DFT results

Crystal	Symmetry	System	Functional	Remark	Isotropic ¹⁷O hyperfine coupling a [MHz]	Axial ¹⁷O hyperfine coupling b (A∥ = a + 2b) [MHz]	Quadrupole coupling eQVzz/h of ¹⁷O [MHz]	Field-gradient asymmetry η	Net spin on the atom (in its Voronoi cell) [electrons]	Net s spin on the atom (in its PAW sphere) [electrons]
alpha-quartz SiO2	P3221, trigonal	point defect B_i, charge +2, spin 1/2, about C1 symmetry, nucleus: O with 2 Si at 1.61 to 1.62 Å, 3.14 Å from the atom with the most spin	HSE06 hybrid DFT	this charge is never the stable one	-15.7	-2.11	-5.35	0.27	0.023	0.002